Simulation summary

Crystal; Theory; Remark; Result
α-CdP₂(010) covered by monoclinic HfO₂(101̄); r2SCAN+rVV10 with HSE06 band edges; -; "valence band lineup (HfO₂ measured from CdP₂) -3.57 eV; conduction band lineup (HfO₂ measured from CdP₂) -0.0266 eV"
ferroelectric orthorhombic HfO₂(100) with a MAX-phase Ti₂AlN(0001) overlayer; r2SCAN+rVV10; this method failed a lab check: work of separation; work of separation W_sep 3.20 J/m²
β-TeO₃(112̄0) covered by monoclinic ZrO₂(110); r2SCAN+rVV10 with HSE06 band edges; -; "valence band lineup (ZrO₂ measured from TeO₃) 0.439 eV; conduction band lineup (ZrO₂ measured from TeO₃) 2.49 eV"
F-43m GaP(110) on Cmcm InPO4(112), fit 2; r2SCAN+rVV10; -; "work of separation W_sep 0.811 J/m²; minimum interfacial distance 1.67 Å; dipole-induced potential shift at the interface -0.783 eV"